First-principles data

| Compound | Space group | Case | Method | Remark | ΔE$_{sub}$ [eV] |
|---|---|---|---|---|---|
| RhNiP | P31m | $\mathrm{As_{P}}$ (3-fold site), 1 in 9 | r2SCAN+SOC | doubtful: it includes the strain energy of another functional's geometry | 0.68 |